First-principles data

Calculations on an In atom (bonded to 5 O; 3.15 Å from the defect) at interstitial H (charge -1; as H on metal; nearest metals Zn at 1.6 Å, In at 1.9 Å, Zn at 2.2 Å, Zn at 3.1 Å and In at 3.2 Å) in amorphous In-Zn oxide (In:Zn = 1:5) with LAK on r²SCAN geometries (remark: such values missed their lab check, which had only other elements; a learned potential made the glass; usually not the lowest form at this charge; includes a lasting rearrangement of the glass) yield a quadrupole coupling C_Q of ¹¹⁵In of -168 MHz. With HSE06 on r²SCAN geometries, we obtain for an In atom (bonded to 4 O and 1 H; to 5 O without the defect; 1.77 Å from the defect) at an O vacancy with one H 2.7 Å away (charge -1; as H on metal; the missing O was bonded to 1 In and 2 Zn; the metals nearest to the vacant site are Zn at 1.2 Å, Zn at 1.8 Å, In at 2.3 Å, Ga at 2.9 Å and Ga at 2.9 Å) in amorphous InGaZnO4 (remark: such values missed their lab check, which had only other elements; a learned potential made the glass; metals trap two of the electrons, and in HSE06 such forms are almost never as stable as charge +1) a quadrupole coupling C_Q of ¹¹⁵In of -377 MHz. With HSE06 on r²SCAN geometries, we obtain for an In atom (bonded to 5 O; 3.17 Å from the defect) at interstitial H (charge -1; as a hydroxyl; nearest metals Ga at 2.4 Å, In at 2.8 Å, In at 3.0 Å, In at 3.2 Å and Ga at 3.2 Å) in amorphous In-Ga-Zn-O (In:Ga:Zn = 3:2:1) (remark: such values missed their lab check, which had only other elements; a learned potential made the glass; it may ionize in a larger cell; metals trap two of the electrons, and in HSE06 such forms are almost never as stable as charge +1; includes a lasting rearrangement of the glass) a quadrupole coupling C_Q of ¹¹⁵In of 214 MHz. With LAK on r²SCAN geometries, we obtain for an In atom (neighbours O at 2.11, 2.21, 2.22, 2.23, 2.45 and 2.51 Å; H at 1.92 Å; nearest metal In at 3.33 Å; 1.92 Å from the defect) at an O vacancy with one H 3.8 Å away (charge -1; as H on metal; the missing O was bonded to 3 In; the metals nearest to the vacant site are In at 1.8 Å, In at 1.9 Å, In at 2.2 Å, In at 3.5 Å and In at 3.5 Å) in a-In₂O₃ (remark: such values missed their lab check, which had only other elements; a learned potential made the glass; it may ionize in a larger cell; metals trap two of the electrons, and in HSE06 such forms are almost never as stable as charge +1) a quadrupole coupling C_Q of ¹¹⁵In of 211 MHz and a field-gradient asymmetry η of 0.47. Calculations on an In atom (with a share of the trapped electrons; neighbours O at 2.19, 2.22, 2.26 and 2.27 Å; nearest metal In at 2.85 Å; 2.15 Å from the defect) at an O vacancy (charge 0; the missing O was bonded to 3 In and 1 Zn; nearest metals In at 2.0 Å, In at 2.1 Å, In at 2.5 Å, Zn at 2.8 Å and In at 3.0 Å) in amorphous In-Zn-O with In:Zn = 2:1 with r2SCAN (remark: such values missed their lab check, which had only other elements; a learned potential made the glass; it may ionize in a larger cell; the sign means little, as η is near 1) yield a quadrupole coupling C_Q of ¹¹⁵In of 101 MHz and a field-gradient asymmetry η of 0.76. Calculations on an In atom (bonded to 5 O; 3.10 Å from the defect) at interstitial H (charge +1; as a hydroxyl; nearest metals Ga at 2.5 Å, In at 2.6 Å, In at 2.8 Å, In at 2.8 Å and In at 3.1 Å) in amorphous In-Ga-Zn oxide (In:Ga:Zn = 2:3:1) with r2SCAN (remark: such values missed their lab check, which had only other elements; a learned potential made the glass) yield a quadrupole coupling C_Q of ¹¹⁵In of -194 MHz and a field-gradient asymmetry η of 0.26. With HSE06 on r²SCAN geometries, we obtain for an In atom (bonded to 5 O; 2.49 Å from the defect) at an O vacancy holding two H (charge 0; as two H on metals; the missing O was bonded to 3 In and 1 Ga; nearest metals Ga at 1.8 Å, In at 2.3 Å, In at 2.4 Å, In at 2.5 Å and In at 3.6 Å) in amorphous In-Ga-Zn-O (In:Ga:Zn = 10:1:1) (remark: such values missed their lab check, which had only other elements; a learned potential made the glass; includes a lasting rearrangement of the glass) a quadrupole coupling C_Q of ¹¹⁵In of 158 MHz. Calculations on an In atom (bonded to 6 O; 2.63 Å from the defect) at interstitial H (charge -1; as a hydroxyl; nearest metals Zn at 2.6 Å, Zn at 2.6 Å, In at 2.6 Å, In at 2.8 Å and In at 2.8 Å) in amorphous In-Ga-Zn oxide (In:Ga:Zn = 2:1:3) with LAK on r²SCAN geometries (remark: such values missed their lab check, which had only other elements; a learned potential made the glass; it may ionize in a larger cell; metals trap two of the electrons, and in HSE06 such forms are almost never as stable as charge +1; includes a lasting rearrangement of the glass) yield a quadrupole coupling C_Q of ¹¹⁵In of 146 MHz. Calculations on an In atom (bonded to 5 O; 3.14 Å from the defect) at an O vacancy (charge +2; the missing O was bonded to 1 In and 3 Zn; nearest metals Zn at 2.3 Å, Zn at 2.3 Å, Zn at 2.5 Å, In at 2.5 Å and Zn at 3.1 Å) in amorphous In-Zn-O with In:Zn = 1:3 with r2SCAN (remark: such values missed their lab check, which had only other elements; a learned potential made the glass; includes a lasting rearrangement of the glass) yield a quadrupole coupling C_Q of ¹¹⁵In of 210 MHz and a field-gradient asymmetry η of 0.87. Calculations on an In atom (bonded to 4 O; 2.97 Å from the defect) at an O vacancy holding one H (charge +1; as H on metal; the missing O was bonded to 2 In and 2 Zn; nearest metals Zn at 1.9 Å, In at 2.1 Å, Zn at 2.6 Å, In at 3.0 Å and In at 3.6 Å) in amorphous In-Zn-O with In:Zn = 1:1 with LAK on r²SCAN geometries (remark: such values missed their lab check, which had only other elements; a learned potential made the glass) yield a quadrupole coupling C_Q of ¹¹⁵In of -337 MHz. With HSE06 on r²SCAN geometries, we obtain for an In atom (bonded to 5 O; 2.32 Å from the defect) at an O vacancy (charge +2; the missing O was bonded to 4 In; nearest metals In at 2.3 Å, In at 2.3 Å, In at 2.5 Å, In at 2.7 Å and Ga at 3.8 Å) in amorphous In-Ga-O with In:Ga = 2:1 (remark: such values missed their lab check, which had only other elements; a learned potential made the glass) a quadrupole coupling C_Q of ¹¹⁵In of -236 MHz. Calculations on an In atom (bonded to 6 O; 2.61 Å from the defect) at interstitial H (charge +1; as a hydroxyl; nearest metals Zn at 2.3 Å, In at 2.5 Å, In at 2.6 Å, In at 2.8 Å and In at 2.9 Å) in amorphous In-Zn-O with In:Zn = 1:2 with HSE06 on r²SCAN geometries (remark: such values missed their lab check, which had only other elements; a learned potential made the glass) yield a quadrupole coupling C_Q of ¹¹⁵In of 79 MHz. With LAK on r²SCAN geometries, we obtain for an In atom (bonded to 7 O at 2.10 to 2.55 Å) in amorphous In-Zn-O with In:Zn = 5:1 (defect-free quenched configuration #3) (remark: such values missed their lab check, which had only other elements; a learned potential made the glass) a quadrupole coupling C_Q of ¹¹⁵In of 169 MHz. Calculations on an In atom (with a share of the trapped electrons; neighbours O at 2.16, 2.29, 2.31, 2.32 and 2.43 Å; nearest metal In at 2.92 Å; 1.91 Å from the defect) at an O vacancy holding one H (charge -1; as H on metal; the missing O was bonded to 4 In; nearest metals In at 1.8 Å, In at 1.9 Å, In at 2.1 Å, In at 2.8 Å and Ga at 3.7 Å) in amorphous In-Ga-Zn-O (In:Ga:Zn = 5:1:3) with HSE06 on r²SCAN geometries (remark: such values missed their lab check, which had only other elements; a learned potential made the glass; it may ionize in a larger cell; metals trap two of the electrons, and in HSE06 such forms are almost never as stable as charge +1) yield a quadrupole coupling C_Q of ¹¹⁵In of 215 MHz and a field-gradient asymmetry η of 0.82. With HSE06 on r²SCAN geometries, we obtain for an In atom (bonded to 4 O; 2.78 Å from the defect) at interstitial H (charge -1; as H on metal; nearest metals Zn at 1.6 Å, Ga at 1.8 Å, In at 2.8 Å, In at 3.1 Å and In at 3.3 Å) in amorphous In-Ga-Zn-O (In:Ga:Zn = 2:1:2) (remark: such values missed their lab check, which had only other elements; a learned potential made the glass; usually not the lowest form at this charge) a quadrupole coupling C_Q of ¹¹⁵In of 197 MHz. With LAK on r²SCAN geometries, we obtain for an In atom (bonded to 5 O and 1 H; to 5 O without the defect; 2.18 Å from the defect) at interstitial H (charge -1; as H on metal; nearest metals In at 1.8 Å, In at 2.2 Å, In at 2.8 Å, Ga at 3.6 Å and In at 3.6 Å) in amorphous In-Ga-Zn-O (In:Ga:Zn = 3:1:1) (remark: such values missed their lab check, which had only other elements; a learned potential made the glass; the structure isn't a minimum in HSE06; usually not the lowest form at this charge; includes a lasting rearrangement of the glass) a quadrupole coupling C_Q of ¹¹⁵In of -260 MHz. With HSE06 on r²SCAN geometries, we obtain for an In atom (bonded to 5 O; 3.91 Å from the defect) at an O vacancy holding one H (charge -1; as H on metal; the missing O was bonded to 2 In and 2 Zn; nearest metals Zn at 2.0 Å, In at 2.0 Å, Zn at 2.2 Å, In at 2.4 Å and Zn at 3.1 Å) in amorphous In-Ga-Zn-O (In:Ga:Zn = 5:1:6) (remark: such values missed their lab check, which had only other elements; a learned potential made the glass; it may ionize in a larger cell; metals trap two of the electrons, and in HSE06 such forms are almost never as stable as charge +1) a quadrupole coupling C_Q of ¹¹⁵In of -129 MHz. With LAK on r²SCAN geometries, we obtain for an In atom (bonded to 5 O at 2.12 to 2.27 Å) in amorphous In-Ga oxide (In:Ga = 3:1) (defect-free, quenched sample 6) (remark: such values missed their lab check, which had only other elements; a learned potential made the glass) a quadrupole coupling C_Q of ¹¹⁵In of -107 MHz. With LAK on r²SCAN geometries, we obtain for an In atom (bonded to 6 O at 2.07 to 2.38 Å) in amorphous In-Ga-Zn-O (In:Ga:Zn = 1:2:1) (defect-free quenched configuration #6) (remark: such values missed their lab check, which had only other elements; a learned potential made the glass) a quadrupole coupling C_Q of ¹¹⁵In of -215 MHz. With r2SCAN, we obtain for an In atom (bonded to 5 O; 3.31 Å from the defect) at interstitial H (charge -1; as H on metal; nearest metals Ga at 1.5 Å, Ga at 1.7 Å, Ga at 2.9 Å, In at 3.0 Å and In at 3.3 Å) in amorphous In-Ga-O with In:Ga = 1:1 (remark: such values missed their lab check, which had only other elements; a learned potential made the glass; usually not the lowest form at this charge; the sign means little, as η is near 1) a quadrupole coupling C_Q of ¹¹⁵In of -142 MHz and a field-gradient asymmetry η of 0.97. With r2SCAN, we obtain for an In atom (bonded to 5 O and 1 H; to 5 O without the defect; 1.95 Å from the defect) at interstitial H (charge -1; as H on metal; nearest metals Ga at 1.7 Å, In at 1.9 Å, In at 2.4 Å, Ga at 2.9 Å and Ga at 3.4 Å) in amorphous In-Ga oxide (In:Ga = 1:2) (remark: such values missed their lab check, which had only other elements; a learned potential made the glass; usually not the lowest form at this charge) a quadrupole coupling C_Q of ¹¹⁵In of -148 MHz and a field-gradient asymmetry η of 0.78. Calculations on an In atom (bonded to 5 O at 2.06 to 2.20 Å) in amorphous In-Ga-Zn-O (In:Ga:Zn = 4:1:1) (defect-free quenched configuration #6) with LAK on r²SCAN geometries (remark: such values missed their lab check, which had only other elements; a learned potential made the glass; the sign means little, as η is near 1) yield a quadrupole coupling C_Q of ¹¹⁵In of 85 MHz. Calculations on an In atom (bonded to 4 O; 4.00 Å from the defect) at interstitial H (charge -1; as H on metal; nearest metals Zn at 1.6 Å, Zn at 1.7 Å, Ga at 3.0 Å, Ga at 3.1 Å and Zn at 3.6 Å) in amorphous In-Ga-Zn-O (In:Ga:Zn = 1:1:4) with LAK on r²SCAN geometries (remark: such values missed their lab check, which had only other elements; a learned potential made the glass; usually not the lowest form at this charge) yield a quadrupole coupling C_Q of ¹¹⁵In of 244 MHz.